B2 YAg (110) on top of cubic lanthanum dihydride (111); r²SCAN+rVV10; work of separation per unit area 1.53 J m-2; minimum interfacial distance 2.24 angstrom; work function difference (film minus the substrate) 0.905 eV
monoclinic Y2MoO6 (100) on top of cubic strontium titanate (100); r²SCAN+rVV10; work of separation per unit area 1.39 J m-2; minimum interfacial distance 1.99 angstrom; interface dipole potential 0.0831 eV
hexagonal tungsten diselenide (0001) on top of hexagonal cadmium selenide (0001)A; r²SCAN+rVV10; work of separation per unit area 0.328 J m-2; minimum interfacial distance 3.28 angstrom; interface dipole potential -0.316 eV
fcc aluminum (111) on top of stannite Cu2CdSnTe4 (101), coincidence cell 4; r²SCAN+rVV10 (remark: this method failed a lab check: work of separation); work of separation per unit area 1.02 J m-2
interface between Pt3Sn (111) and N-terminated molybdenum mononitride (11−20); r²SCAN+rVV10; interface separation energy 1.39 J m-2; adhesion work (no more than twice the surface energy of the metal) 1.39 J m-2; equilibrium contact angle 101 deg; interfacial distance 1.85 angstrom
hexagonal InGaO3 (11-20) on top of orthorhombic strontium pyrotantalate (010); r²SCAN+rVV10; work of separation per unit area 1.05 J m-2; minimum interfacial distance 2.18 angstrom; interface dipole potential 0.127 eV
interface between cobalt (0001) and tetragonal zirconia-type hafnium oxide (001); r²SCAN+rVV10 (remark: this method failed a lab check: a work of adhesion's change between two substrates); interface separation energy 1.32 J m-2; adhesion work (no more than twice the surface energy of the metal) 1.32 J m-2; equilibrium contact angle 119 deg
Pm-3m LaAlO3(110) on F-43m CdSe(110); r²SCAN+rVV10; work of separation per unit area 0.514 J m-2; minimum interfacial distance 2.20 angstrom; interface dipole potential -0.516 eV
F-43m SiC(110) on Ia-3 Ho2O3(110); r²SCAN+rVV10; work of separation per unit area 2.02 J m-2; minimum interfacial distance 1.69 angstrom; interface dipole potential 2.60 eV
cubic strontium oxide (100) on top of cubic lead selenide (110); r²SCAN+rVV10; work of separation per unit area 0.539 J m-2; minimum interfacial distance 2.33 angstrom; interface dipole potential -1.32 eV
cubic actinium dihydride (111) on top of hexagonal cadmium selenide (10-10); r²SCAN+rVV10 (remark: this method failed a lab check: work of separation); work of separation per unit area 1.31 J m-2
orthorhombic dicalcium germanide (001) on top of cubic strontium oxide (100); r²SCAN+rVV10; work of separation per unit area 0.663 J m-2; minimum interfacial distance 2.34 angstrom; interface dipole potential 1.51 eV
R-3m KErS2(10-14) on Pm-3m SrTiO3(110); r²SCAN+rVV10; work of separation per unit area 0.781 J m-2; minimum interfacial distance 2.21 angstrom; interface dipole potential 0.0349 eV
orthorhombic ditungsten carbide (010) on top of hexagonal aluminum diboride (0001); r²SCAN+rVV10; work of separation per unit area 4.48 J m-2; minimum interfacial distance 1.73 angstrom; work function difference (film minus the substrate) -1.24 eV
I-42d ZnSiAs2(100) on Fm-3m BaTe(100); r²SCAN+rVV10; work of separation per unit area 0.323 J m-2; minimum interfacial distance 2.68 angstrom; interface dipole potential 1.10 eV
I4/mmm NbGa3(101) on P63/mmc NbSe2(0001); r²SCAN+rVV10; work of separation per unit area 1.31 J m-2; minimum interfacial distance 2.37 angstrom; work function difference (film minus the substrate) -1.20 eV